First-principles data

Bi3O5 in P-1, No. 2
functional: r2SCAN + SOC
remark: The undoped crystal's own electrons and holes change the coefficient by 10 μV/K or more up to 10¹⁸ per cm³ at 900 K, and the second set's often at heavier doping and lower temperature too. Those values hang on the gap, and on giving electrons and holes the same relaxation time. r2SCAN usually makes a gap too narrow. HSE06 gives these bands a gap of 2.10 eV
electrical conductivity per relaxation time σ/τ of the undoped material at 900 K: 0.0019 ×10¹⁸ per Ω m s

Ag2SiS3 in Cmc21
functional: r2SCAN + SOC
electrical conductivity per relaxation time σ/τ of the undoped material at 900 K: 0.00017 ×10¹⁸ per Ω m s

PdZrSi in Pnma, No. 62
functional: HSE06 + SOC
σ_cc/τ at zero doping and T = 300 K: 16 ×10¹⁸ per Ω m s
σ_cc/τ at zero doping and T = 600 K: 22 ×10¹⁸ per Ω m s
σ_cc/τ at zero doping and T = 900 K: 29 ×10¹⁸ per Ω m s

PtOF2 in Pca2_1, No. 29
functional: r2SCAN + SOC
remark: The undoped crystal's own electrons and holes change the coefficient by 10 μV/K or more up to 10¹⁸ per cm³ at 600 K and up to 10²⁰ at 900 K, and the second set's often at heavier doping and lower temperature too. Those values, of which some even have their sign reversed, hang on the gap, and on giving electrons and holes the same relaxation time. r2SCAN usually makes a gap too narrow. HSE06 gives these bands a gap of 2.24 eV; The holes are so heavy that they may hop rather than move in bands, which the calculation assumes
electrical conductivity per relaxation time σ/τ of the undoped material at 600 K: 0.0023 ×10¹⁸ per Ω m s
electrical conductivity per relaxation time σ/τ of the undoped material at 900 K: 0.060 ×10¹⁸ per Ω m s